Ni3Pd [I4/mmm]
functional: r²SCAN
volume: 11.7 Å³/atom

tetragonal GeS2 [No. 122], (001) in-plane biaxial strain of +3%, no out-of-plane cell relaxation
functional: GGA-PBEsol
elastic strain energy: 3.413 meV per atom
direction-averaged in-plane stress σip (positive for tension): 1.036 GPa